compound	symmetry	functional	result
Th2IrBr2	R-3m	r2SCAN+rVV10	DOS at the Fermi level (SOC included) 0.58 per eV per atom
RhPtZn4Si2	P-6m2	r2SCAN	DOS at the Fermi level (SOC included) 0.15 per eV per atom; E_coh (SOC) 3.61 eV/atom
LaTiIr2Ga	I-4m2	r2SCAN	DOS at the Fermi level (SOC included) 0.76 per eV per atom
Hf3Ni2Zn	P4/mmm	r2SCAN	DOS at the Fermi level (SOC included) 0.87 per eV per atom; E_coh (SOC) 5.10 eV/atom
Mn5Ni8Sn3	R-3m	r2SCAN	DOS at the Fermi level (SOC included) 0.57 per eV per atom
MgHfAu4	C2/m	r2SCAN	DOS at the Fermi level (SOC included) 0.30 per eV per atom
TaPdPt2	Pmmn	r2SCAN	DOS at the Fermi level (SOC included) 0.42 per eV per atom
Ta4W3	I4/mmm	r2SCAN	DOS at the Fermi level (SOC included) 0.84 per eV per atom; E_coh (SOC) 7.62 eV/atom
Hf3MnFe2	P4/mmm	r2SCAN	DOS at the Fermi level (SOC included) 0.67 per eV per atom; E_coh (SOC) 5.19 eV/atom
YHf2N3	Immm	r2SCAN	DOS at the Fermi level (SOC included) 0.25 per eV per atom; E_coh (SOC) 6.98 eV/atom
FeCo2PtN	P4/mmm	r2SCAN	DOS at the Fermi level (SOC included) 0.57 per eV per atom; E_coh (SOC) 4.89 eV/atom
MoIr5	P-62m	r2SCAN	DOS at the Fermi level (SOC included) 0.68 per eV per atom
Hf6VAs2	P-62m	r2SCAN	DOS at the Fermi level (SOC included) 0.69 per eV per atom
LaHf2Co2	I4/mmm	r2SCAN	DOS at the Fermi level (SOC included) 0.82 per eV per atom; E_coh (SOC) 5.11 eV/atom
AgSb2S4	C2/c	r2SCAN	DOS at the Fermi level (SOC included) 0.35 per eV per atom
YNiSb2	P4/nmm	r2SCAN	DOS at the Fermi level (SOC included) 0.54 per eV per atom